DFT results

formula  space group  case  theory  remark  result
MgMnIn4Se8 (magnesium manganese indium selenide)  No. 160  -  GGA-PBEsol  -  calculated energy band gap 0.00 eV
LaYBC2  I4mm  -  HSE12  -  calculated energy band gap 0.00 eV
Co-Ni compound Co4Ni  No. 87  -  PET-OMat-S (machine-learned potential)  -  VRH shear modulus G 94.83 GPa; polycrystalline Young's modulus (Hill) 239.6 GPa; elastic tensor component C11 274.7 GPa; elastic tensor component C12 104.3 GPa; elastic tensor component C13 130.4 GPa; elastic tensor component C33 240.1 GPa
ordered Ba0.25Sr0.75S  No. 123  neutral Sr monovacancy (VSr) (site 2 of 2), vs. pure elements, 32 atoms/cell  r²SCAN  -  formation energy E_f 8.02 eV
rhombohedral elemental bismuth  -  substitutional K dopant (KBi), on 1 of 32 sublattice sites  r2SCAN+SOC  doubtful: it includes the strain energy of another functional's geometry  energy of substitution -0.09 eV
CrMo3C2N2  No. 156  (11-20) surface plane, slab thickness = 4.2 Å  HSE03  -  work function Φ 4.19 eV
Ti2Te3 (titanium telluride)  No. 12  (0 0 1) surface plane, slab thickness = 17.3 Å  r2SCAN+SOC  doubtful: it includes the strain energy of another functional's geometry  surface energy γ 0.32 J m-2
ordered Mg0.25Cd0.75S0.25Te0.75  No. 156  (11-20) surface plane, slab thickness = 4.5 Å  LDA  -  ionization potential 5.86 eV
beryllium diphosphide  No. 14  neutral Be on the P site (BeP) (site 2 of 4), 24 atoms per supercell  GGA-PBEsol  doubtful  net spin magnetisation per cell 0.333 μ_B; maximum site-projected spin moment 0.050 μ_B
ordered Si0.5Ge0.3Sn0.2  No. 44  neutral Si monovacancy (VSi) (site 1 of 5), 30 atoms per supercell  HSE  -  calculated energy gap between occupied and unoccupied states 0.000 eV
Pd3Se4 (palladium selenide)  No. 12  -  r²SCAN  -  lattice parameter along the a axis 12.86 Å; cell parameter along the b axis 3.836 Å; cell parameter along the c axis 6.395 Å; ρ_calc 7.638 g/cm^3; ⟨dNN⟩ 2.548 Å; conventional unit cell angle β 118.9 degrees
Y4N2STe2  No. 12  -  GLLB-SC  -  harmonic mean of the directional hole effective masses 0.425 m_e